Within WC, Hf₄ZnGaN₂ (hafnium zinc gallium nitride) [P6̄m2, no. 187] is found to have a volume of 15.2 Å3/atom. Within HSE, the Y-Co-Ga compound YCo₄Ga [F4̄3m, no. 216] (-2% [001] uniaxial strain) is found to have a volume of 15.1 Å3/atom.